DFT results

Calculations on a (110) slab of tetragonal Al₂InIr₃ (space group #123) (d_slab = 4.2 Å) with MS1 (remark: doubtful: it includes the strain energy of another functional's geometry) yield a γ_surf of 2.30 J m-2.
Calculations on a (010) slab of orthorhombic CoNbP (space group #62) (d_slab = 3.6 Å) with HISS yield an average DOS within approximately ±0.2 eV of the Fermi level of 0.325 states/eV per atom.
Calculations on trigonal KScSe₂ (space group #164) with LAK yield a calculated energy band gap of 2.01 eV.
Calculations on monoclinic GeO₈Sc₄ (space group #12) with DFT-PBEsol yield a modulus of rigidity (Hill average) of 55.73 GPa, a modulus of elasticity (Hill average) of 146.5 GPa, a Poisson's ratio ν_H in the Hill approximation of 0.314, a v_L (polycrystal) of 7.081 km s⁻¹ and a shear sound speed (polycrystalline) of 3.684 km s⁻¹.
Calculations on monoclinic RhV₄ (space group #12) with r²SCAN+SOC yield an average DOS within approximately ±0.2 eV of the Fermi level of 0.784 states/eV per atom.
With DFT-PBEsol, we obtain for the (101) surface of Ag2Cu7 (space group I4/mmm) (10.9 Å film) a γ_surf of 1.60 J m-2.
With DFT-PBEsol, we obtain for magnesium-site zinc (Zn_{Mg}) in chalcopyrite As₂GeMg (substitution level 1/8) an energy of substitution of 0.60 eV.
Calculations on a (110) slab of monoclinic BaGa₂Mg₃ (space group #12) (d_slab = 8.8 Å) with HSE03 yield an average DOS within approximately ±0.2 eV of the Fermi level of 0.565 states/eV per atom.